crystal, space group, method, average volume per atom [Å3/atom]
Ca2Zn3S3Te2, R3m, r²SCAN, 27.9